Calculated properties

According to r2SCAN+U, Ba24Mn7TaO40 (I-4m2) has a crystal density of 5.94 g cm⁻³, an energy above the convex hull of competing phases of 65 meV/atom and a DOS at the Fermi level of 0.16 per eV per atom.
At the r2SCAN+U level, Mn13Al4Sb2Si2O28 (C2/m) shows a crystal density of 4.56 g cm⁻³ and an energy above the convex hull of competing phases of -19 meV/atom.
In the lab, CaGe4O9 (hexagonal) shows a density of 4.61 g/cm³. At the r2SCAN level, CaGe4O9 (C2) shows a crystal density of 4.65 g cm⁻³, an energy above the convex hull of competing phases of 27 meV/atom and a cohesive energy (E_coh) of 5.14 eV per atom.
Experiment gives ScTe (hexagonal, P63/mmc) a density of 5.65 g/cm³ (298 K). According to r2SCAN+rVV10, ScTe (P63/mmc) has a crystal density of 5.70 g cm⁻³, an energy above the convex hull of competing phases of 17 meV/atom, a cohesive energy (E_coh) of 4.68 eV per atom and a DOS at the Fermi level of 0.59 per eV per atom.